Computed values

| crystal | symmetry | theory | result |
|---|---|---|---|
| NbS2I2 | No. 12 | r²SCAN+rVV10 | S–S nearest-neighbor distance 2.02 Å; dNN(Nb–S) 2.48 Å; dNN(Nb–I) 2.96 Å |
| chalcopyrite AgInSe2 | - | r²SCAN+rVV10 | dNN(In–Se) 2.60 Å; dNN(Ag–Se) 2.64 Å |
| ferrobustamite (Ca5FeSi6O18) | - | r²SCAN+U | dNN(Si–O) 1.59 Å; dNN(Fe–O) 2.12 Å; dNN(Ca–O) 2.24 Å |
| Cu2TcBr6 | No. 148 | r²SCAN+rVV10 | dNN(Cu–Br) 2.35 Å; dNN(Tc–Br) 2.53 Å |